Zr2TiSe4S2 (space group C2/m) was studied in r2SCAN+D3(BJ) (remark: without LO-TO splitting), where its highest zone-center phonon equals 329 cm-1.
CaAu2Se2 (space group P-3m1) (at the lattice parameters of CaAg2Se2) was studied in PBEsol, where its lowest optical phonon at the zone centre (negative if imaginary) equals -52.61 cm⁻¹.
LuPd2Ag (space group P4/mmm) (on the lattice of ScPd2Ag) was studied in HISS, where its density of states within about 0.2 eV of the Fermi level equals 0.233 states/eV per atom and its mean Fermi velocity equals 3.602 10⁵ m/s.
Within SevenNet-l3i5 (machine-learned potential), ScTaB4 (space group Immm) is found to have a volume of 9.4 Å³/atom.
Ti2AlC (space group R-3m) ((11-20) biaxial strain, ε = -1.5%) was studied in PET-OMat-S (machine-learned potential), where its energy relative to the unstrained cell equals 6.140 meV/atom and its mean in-plane stress, positive in tension equals -4.777 GPa.
Within WC, YCoNiB2 (space group I-4m2) is found to have a formation energy of -0.57 eV/atom.
K2GaAlO4 (space group P2/m) was studied in MACE-MPA-0 (machine-learned potential), where its lowest optical phonon at the zone centre (negative if imaginary) equals 123.3 cm⁻¹.
AlB6N4P3 (space group R3m) ((0001) biaxial strain, ε = -1.5%) was studied in r²SCAN, where its strain normal to the (0001) plane equals 0.422 %.